Simulation summary

## β-phase Ga2O3 (C2/m) at a doping level of 1.6×10²¹ cm⁻³ (Si substituting for 4.17% of the Ga atoms), periodic supercell, dopant charge state q = 0, site next to 4 O, undoped r2SCAN cell parameters, site point group m, SOC not included
HSE06 on r2SCAN geometries results
remark: this method missed its lab check
rigid-band optical effective mass of the undoped host along the a axis at the same electron density: 0.482 m0
rigid-band optical effective mass of the undoped host along the b axis at the same electron density: 0.460 m0
optical mass for E ⊥ ab in the rigid-band model of the undoped crystal at matched electron density: 0.457 m0

## β-phase Ga2O3 (C2/m) at a doping level of 3.2×10²¹ cm⁻³ (Ge substituting for 8.33% of the Ga atoms), periodic supercell, dopant charge state q = 0, site next to 4 O, undoped r2SCAN cell parameters, site point group m, SOC not included
HSE06 on r2SCAN geometries results
remark: this method missed its lab check; another form is close in energy, and other methods may prefer it
rigid-band optical effective mass of the undoped host along the a axis at the same electron density: 0.591 m0
rigid-band optical effective mass of the undoped host along the b axis at the same electron density: 0.556 m0
optical mass for E ⊥ ab in the rigid-band model of the undoped crystal at matched electron density: 0.546 m0